Calculated properties

| compound | symmetry | functional | result |
|---|---|---|---|
| Zn2CeRbBr8 | R-3 | r2SCAN+U | mean atoms-in-molecules (AIM) charge on Rb 0.90 e; mean atoms-in-molecules (AIM) charge on Ce 2.02 e; mean atoms-in-molecules (AIM) charge on Zn 1.03 e; mean atoms-in-molecules (AIM) charge on Br -0.62 e |
| C10H10N2 | P21 | r2SCAN+rVV10 | mean atoms-in-molecules (AIM) charge on C 0.20 e; mean atoms-in-molecules (AIM) charge on H 0.05 e; mean atoms-in-molecules (AIM) charge on N -1.27 e |
| βII-ZnLi2SiO4 | - | r2SCAN | Zn 3d electron count per atom (filled states) 9.9; occupied Zn 3d band centre relative to the VBM -3.83 eV; Si 3p electron count per atom (filled states) 0.9; occupied Si 3p band centre relative to the VBM -3.79 eV; O 2p electron count per atom (filled states) 5.3; occupied O 2p band centre relative to the VBM -2.19 eV |
| AuNb2Ti | P4mm | r2SCAN | volume-normalised absorption cross-section of a small spherical particle in water over 400–700 nm 14 μm²/μm³; volume-normalised absorption cross-section of a small spherical particle in water over 700–1350 nm 3.8 μm²/μm³ |
| Ga8RhZr2 | P4/mmm | r2SCAN | D(EF) 0.34 per eV per atom |
| WMnMgO6 | P42nm | HSE06 | theoretical electronic band gap 2.33 eV |
| Co2ZrHf | Cmcm | r2SCAN | Hf 5d electron count per atom (filled states) 3.1; mean energy of the filled hafnium 5d states measured from the Fermi level -2.55 eV; Zr 4d electron count per atom (filled states) 3.2; mean energy of the filled zirconium 4d states measured from the Fermi level -2.50 eV; Co 3d electron count per atom (filled states) 7.7; mean energy of the filled cobalt 3d states measured from the Fermi level -2.49 eV |
| Y2Ba2O5 | P4/mmm | r2SCAN | effective mass of holes in the a–b plane 1.1 m_0 |
| ZnSc6P2 | P-62m | r2SCAN | spectral reflectance R(λ) at 450 nm 33 %; spectral reflectance R(λ) at 550 nm 43 %; spectral reflectance R(λ) at 633 nm 53 %; spectral reflectance R(λ) at 650 nm 54 % |
| La8Rh3Ir | Cm | r2SCAN | Ir 5d electron count per atom (filled states) 7.9; mean energy of the filled iridium 5d states measured from the Fermi level -2.88 eV |
| cubic TaBiBa2O6 | - | r2SCAN shifted to the HSE06 gap | direct absorption onset at α = 10 μm⁻¹ 4.22 eV; absorption coefficient at 589 nm from direct transitions 0.00 per μm; theoretical maximum power conversion efficiency of a 0.5 μm thick solar cell from direct absorption 0.3 % |
| BiPb2Ba3O9 | P-1 | r2SCAN | avg. Bader vol. (Ba) 23.6 Å^3; avg. Bader vol. (Pb) 13.9 Å^3; avg. Bader vol. (Bi) 13.3 Å^3; avg. Bader vol. (O) 14.3 Å^3 |